Calculated properties

Within HSE06-D3(BJ)//r²SCAN+rVV10, the reaction In(N2H4)* + N2H4(g) → In(N2H4)2* at a top In atom (originally bonded to 3 O and 3 F) on fluorinated bixbyite In2O3(111) with 3.4 F/nm² (cell area 1.78 nm²) (remark: not checked against measurements; a state may be metastable) is found to have a ΔE_uptake of the ligand of 0.30 eV.
The reaction HfH* + F* + H2(g) → HfH2* + HF(g) at a top Hf atom (originally bonded to 6 F) on non-crystalline HfOF2 (cell area 1.39 nm²) was studied in RPBE//r²SCAN+rVV10 (remark: not checked against measurements; one site of one small amorphous model), where its ΔE_uptake of the ligand equals 1.78 eV.